{"compound": "AlCl3 adsorbed on Si(111), with one Cl on each top Si atom", "system": "coverage 0.87 per nm², intact", "method": "RPA@PBEsol//r2SCAN+rVV10", "remark": "not checked against measurements; counts from the monomer, though the vapour can be largely dimers", "adsorption energy (negative if bound) [eV]": -0.27}
{"compound": "scandium-doped wurtzite AlN (8.33% of cation sites)", "system": "(0001) film at +1% biaxial strain, one quasi-random Al44Sc4N48 cell, single domain", "method": "GGA-PBEsol", "remark": "not checked against measurements", "piezoelectric constant e33 [C/m²]": 2.08, "piezoelectric constant e31 [C/m²]": -0.63, "piezoelectric constant e15 [C/m²]": -0.25, "piezoelectric constant e31,f of a clamped film [C/m²]": -1.50}
{"compound": "gas-phase reaction Co(CF3)(CO)4 → Co(CO)4 + CF3", "method": "a collision-limit estimate on ωB97M-V//PBE0-D3(BJ)", "remark": "not checked against measurements", "log10 of an upper bound on the high-pressure rate constant in s⁻¹ (200 °C)": -3.2, "log10 of an upper bound on the high-pressure rate constant in s⁻¹ (300 °C)": 0.9, "log10 of an upper bound on the high-pressure rate constant in s⁻¹ (400 °C)": 3.7}
{"compound": "the gas-phase reaction HfCl3(NMe2) → HfHCl3 + MeN=CH2", "method": "PBE0-D3(BJ)", "remark": "not checked against measurements", "reaction enthalpy at 298 K [kJ/mol]": 239.1, "reaction entropy at 298 K and 1 bar [J/(mol K)]": 161}
{"compound": "TiN(111), with a full layer of O in the places of the next N, and H on one O in three", "system": "trimethoxy(propyl)silane adsorbed, 0.93 nm² cell", "method": "optB88-vdW//r2SCAN+rVV10", "remark": "not checked against measurements; includes a surface proton's move", "molecular adsorption energy (negative if bound) [eV]": -1.44}
{"compound": "Ni3Sn", "space_group": "Pmmn", "system": "(111) top surface, current along [10-1], single crystal with fully diffuse surfaces, with the a axis shorter than b", "method": "r2SCAN + a Boltzmann size-effect model", "remark": "not checked against measurements; its bulk resistivity comes from a calculation that missed its lab check", "square-wire resistivity at 295 K (5 nm wide) [μΩ cm]": 27.0, "square-wire resistivity at 295 K (10 nm wide) [μΩ cm]": 17.1, "square-wire resistivity at 295 K (20 nm wide) [μΩ cm]": 12.0}
{"compound": "gaseous SiH2(OtBu)", "system": "name: (tert-butoxo)dihydridosilicon", "method": "binary-encounter-Bethe (BEB) theory on Hartree-Fock orbitals with an ωB97M-V threshold", "remark": "not checked against measurements", "peak total electron-impact ionization cross section [Å²]": 15.5, "electron energy at the peak of the ionization cross section [eV]": 75}
{"compound": "2-atom Cu nanocluster on adsorbate-free beta-Si3N4(0001)", "system": "lowest form found, unreacted with the surface", "method": "GGA-PBEsol", "remark": "the same calculation in r2SCAN+rVV10 missed its lab check; the surface is metastable, as it has a lower form", "binding energy per atom against isolated adatoms (positive if bound) [eV]": 0.11, "energy to detach one atom as an isolated adatom [eV]": 0.23, "energy per atom relative to the bulk metal [eV]": 0.36, "binding energy per atom against free atoms (positive if bound) [eV]": 3.72}
{"compound": "non-crystalline ZrO2 layer over a non-crystalline Al2O3 underlayer", "system": "Al atom (bonded to 5 O at 1.78 to 1.97 Å; 1.7 Å from the defect's centre; 3.0 Å into the amorphous Al2O3 from the interface) at an O vacancy (charge +2; 3.1 Å into the amorphous Al2O3 from the interface) in a stack", "method": "HSE06 ΔSCF", "remark": "atoms' shifts narrowly missed their lab check; one small model of the interface; includes a wider rearrangement of the stack; atoms move off their sites; the defect has rebonded away from its first site; the frozen core made Al's shifts 12% off in test molecules", "core-level Al 2p binding-energy shift (relative to the mean line inside the amorphous Al2O3 without the defect) [eV]": 1.00}
{"compound": "bare C54-TiSi2(001)", "system": "reaction [C4H9O3P]H* + MoCl5 → [C4H9O3P]MoCl4* + HCl at a full inhibitor layer of butylphosphonic acid (bound by BuPO3H2 → PC4H10O3* + H*; 3.8 per nm²), 1.57 nm² cell", "method": "r2SCAN+rVV10", "remark": "not checked against measurements; from a constrained structure, not a true saddle; the constraint may raise the top; the products lie above the transition state; the slab has a lower form", "transition-state energy (relative to the separated reactants) [eV]": -0.70}
{"compound": "MgO", "space_group": "Fm-3m", "system": "Ce on Mg's site, charge +2", "method": "GGA-PBEsol", "on-site force constant of Ce (in any direction) [eV/Å²]": 27.2}
{"compound": "tetragonal polymorph of HfO2 (P42/nmc) with carbon replacing 3.12% of the host cations", "system": "stress-free, one quasi-random Hf31CO64 cell", "method": "DFT-LDA", "remark": "the same calculation in r2SCAN+rVV10 missed its lab check; the tetragonal cell is distorted, and is tetragonal only on average", "energy relative to the polar Pca21 phase [meV per formula unit]": 47.6}